Simulation summary

| Compound | Case | Functional | Remark | Result |
|---|---|---|---|---|
| bare W(110) | reaction HfCp(OMe)3 → Hf(OMe)3* + C5H5* (HfCp(OMe)3 = (cyclopentadienyl)trimethoxohafnium), 1.13 nm² cell, gas at 10 Pa | transition-state theory on rev-vdW-DF2//r2SCAN+rVV10 | this method missed its lab check on sticking probabilities; with estimated vibrations | log10 of the rate constant from the adsorbed state in s⁻¹ at 250 °C 0.8 |
| amorphous Al2O3 with 7.2 OH per nm² | reaction O-H* + MoO2Cl2 → O-MoO2Cl* + HCl at a full inhibitor layer of ethanethiol (bound by EtSH + OH* → C2H5S* + H2O; 4.5 per nm²), 1.11 nm² cell, gas at 10 Pa | transition-state theory on optB88-vdW//r2SCAN+rVV10 | not checked against measurements; an unconfirmed saddle; one patch of a glass that a learned potential made; the slab has a lower form; with estimated vibrations | log10 of the rate constant from the adsorbed state in s⁻¹ at 400 °C 2.1 |
| OH-terminated amorphous SiO2 (4.1 OH nm⁻²) | reaction O-[C4H12NSi]* + RuCp2 → O-Ru(C5H5)* + [C4H12NSi]C5H5 (RuCp2 = bis(cyclopentadienyl)ruthenium) at a full inhibitor layer of bis(dimethylamino)dimethylsilane (bound by SiMe2(NMe2)2 + H* → SiC4H12N* + C2H7N; 2.1 per nm²), 10 Pa gas pressure, 1.45 nm² cell | transition-state theory on optB88-vdW//r2SCAN+rVV10 | not checked against measurements; a higher saddle may lie on the way; from a constrained structure, not a true saddle; one patch of a glass that a learned potential made; the slab has a lower form; with estimated vibrations | log10 of the rate constant from the adsorbed state in s⁻¹ at 250 °C -28.0 |
| OH-terminated amorphous HfO2 (6.7 OH nm⁻²) | reaction O-H* + Hf(MeCp)2Me2 → O-Hf(MeCp)Me2* + MeCpH (Hf(MeCp)2Me2 = dimethylbis(methylcyclopentadienyl)hafnium) at a full inhibitor layer of acetic acid (bound by AcOH + OH* → C2H3O2* + H2O; 6.7 per nm²), less one molecule per cell,, 10 Pa gas pressure, 1.19 nm² cell | transition-state theory on HSE06-D3(BJ)//r2SCAN+rVV10 | not checked against measurements; a higher saddle may lie on the way; a surface atom is drawn up, over an unknown barrier; from a constrained structure, not a true saddle; one patch of a glass that a learned potential made; the true top may be higher; with estimated vibrations | log10 of the rate constant from the adsorbed state in s⁻¹ at 250 °C -11.7 |
| Cu2O(100) with bridging OH at an areal density of 5.6/nm², standing in for copper's native oxide | reaction O-[C4H12NSi]* + Hf(NMe2)4 → O-Hf(NMe2)3* + [C4H12NSi]NMe2 (Hf(NMe2)4 = tetrakis(dimethylamido)hafnium) at a full inhibitor layer of bis(dimethylamino)dimethylsilane (bound by SiMe2(NMe2)2 + H* → SiC4H12N* + C2H7N; 1.4 per nm²), less one molecule per cell,, 10 Pa gas pressure, 1.43 nm² cell | transition-state theory on rev-vdW-DF2//r2SCAN+rVV10 | not checked against measurements; with estimated vibrations | log10 of the rate constant from the adsorbed state in s⁻¹ at 250 °C -4.6 |
| a-Si3N4 with 4.3 NH2/nm² and 4.3 NH/nm² | reaction HexSH → C6H13S* + H* (by S-H scission, opening one of the surface's Si-N bonds; HexSH = hexanethiol), 10 Pa gas pressure, 1.16 nm² cell | transition-state theory on ωB97M-V//r2SCAN+rVV10 | r2SCAN+rVV10 missed its lab check on sticking probabilities; its edge-sharing tetrahedra may be unusually reactive; one patch of a glass that a learned potential made; the slab has a lower form; with estimated vibrations | log10 of the rate constant from the adsorbed state in s⁻¹ at 250 °C 2.4 |
| clean (110) facet of Mo | reaction MoO2Cl2 → MoO2Cl2* (between the inhibitors) at a full inhibitor layer of butanoic acid (bound by nPrCOOH → C4H7O* + O* + ½ H2; 3.9 per nm²), 10 Pa gas pressure, 1.54 nm² cell | transition-state theory on optB88-vdW//r2SCAN+rVV10 | not checked against measurements; a lower path may exist; from a constrained structure, not a true saddle; the inhibitors move aside, over an unknown barrier; the top may be a constrained point on the way into the layer; with estimated vibrations | log10 of the rate constant from the adsorbed state in s⁻¹ at 400 °C 7.5 |
| bare Ru(0001) | reaction Mo(MeCp)(CO)2(NO) → Mo(MeCp)(CO)2* + NO* (Mo(MeCp)(CO)2(NO) = dicarbonyl(methylcyclopentadienyl)(nitrosyl)molybdenum), 1.01 nm² cell, gas at 10 Pa | transition-state theory on optB88-vdW//r2SCAN+rVV10 | r2SCAN+rVV10 missed its lab check on sticking probabilities; with estimated vibrations | log10 of the rate constant from the adsorbed state in s⁻¹ at 250 °C 7.4 |
| clean (100) surface of TiN | reaction [C6H6N]* + Ru(tmm)(CO)3 → [C6H6N]Ru(tmm)(CO)2* + CO (Ru(tmm)(CO)3 = tricarbonyl(trimethylenemethane)ruthenium) at a full inhibitor layer of aniline (bound by aniline → C6H6N* + ½ H2; 4.5 per nm²), 10 Pa gas pressure, 1.78 nm² cell | transition-state theory on rev-vdW-DF2//r2SCAN+rVV10 | not checked against measurements; from a constrained structure, not a true saddle; its electronic state is in doubt; with estimated vibrations | log10 of the rate constant from the adsorbed state in s⁻¹ at 250 °C -44.9 |